We ran DFT (PBEsol) on In incorporated on the Bi sublattice (In_Bi) in intermetallic MgBi (P-6m2) ((0001)-oriented, in-plane biaxial strain of +1%, 1 of 18 sites doped) (remark: doubtful) and found that its substitution energy is -0.05 eV. We ran PBE+D3(BJ) on Sb incorporated on the Se sublattice (Sb_Se) (next to 3 Nb) in NbWS2Se2 (P3m1) (sublattice concentration 1/8) and found that its substitution energy is 1.40 eV. When a neutral missing K atom (V_K) in potassium molybdenum selenide (KMo3Se3) (P6_3/m) (28-site supercell, all Δμ = 0 relative to the elemental phases) is calculated with DFT-LDA (remark: doubtful), the formation energy is 1.84 eV. When F substituting for O in RuO2 (P42/mnm) (1 in 16) is calculated with DFT (PBEsol), the density of states within about 0.4 eV of the Fermi level is 0.618 states/eV per atom. We ran r2SCAN+rVV10 on an ultrathin sheet of H2NiO2 (P-3m1) (2-layer) and found that its cleavage energy is 0.72 J/m2. We ran r2SCAN meta-GGA on the neutral Bi self-interstitial (Bi_i) in hexagonal sodium bismuthide (P6_3/mmc) (24-atom simulation cell) (remark: doubtful: the cell, or its vacuum, may be too small for this result) and found that its largest shift of a host atom is 1.277 Å. When Nb substituting for Ti in TiSiC2 (P63mc) (1 in 8) is calculated with DFT (PBEsol), the substitution energy is 0.71 eV. When the (001) surface of RbAgHfTe3 (P21/m) (10.0 Å film) is calculated with DFT (PBEsol), the mean distance to the nearest neighbour is 2.907 Å, the distance between the film's outermost nuclei is 8.005 Å and the shortest distance between two atoms is 2.734 Å. We ran r2SCAN+rVV10 on I substituting for Te (site 3 of 4) in WV3S4Te4 (P3m1) (25% I) and found that its density of states within about 0.4 eV of the Fermi level is 0.296 states/eV per atom, its spin polarisation near the Fermi level is 3.22 %, its net spin moment of the cell is 2.149 μB and its largest spin moment on one atom is 1.282 μB. When an ultrathin sheet of GaTeCl (Pnnm) (2-layer) is calculated with HSE06@PBE, the electron affinity is 3.92 eV. When a neutral missing Se atom (V_Se) (site 1 of 2) in Sn2S2SeTe (P1) (24-atom simulation cell) is calculated with rVV10, the mean outward shift of the defect site's first shell of neighbours is 0.020 Å and the largest shift of a host atom is 0.556 Å. We ran MACE-MPA-0 (machine-learned potential) on Si2CSn (Pmn2_1) and found that its shear modulus (Hill average) is 38.42 GPa, its Young's modulus (Hill average) is 101.1 GPa and its highest zone-centre vibration of the computed cell is 613.5 cm⁻¹. We ran r2SCAN meta-GGA on cobalt iron silicide (Co2FeSi) (Fm-3m) and found that its magnetic moment is 1.49 μB/atom. In experiments on Co2FeSi (Fm-3m), the saturation moment per atom is 1.5 μB (L2_1 Heusler). When silver tantalum sulfide (AgTaS3) (Cmcm) is calculated with DFT (PBEsol), the density of states within about 0.2 eV of the Fermi level is 0.051 states/eV per atom. When a slab cut parallel to the (110) plane of gallium aluminum nitride (GaAlN2) (approximately 10 Å thick, {100} in cubic notation, with yttrium replacing the outermost aluminum) is calculated with HSE06@PBE, the calculated smallest direct gap is 1.761 eV. We ran DFT (PBEsol) on Ni incorporated on the Cu sublattice (Ni_Cu) in stannite Cu2HgGeS4 (I-42m) (sublattice concentration 1/8) (remark: doubtful: the moment doesn't fit the electron count, so bands are partly filled on this k-mesh) and found that its net spin moment of the cell is 0.818 μB and its largest spin moment on one atom is 0.507 μB.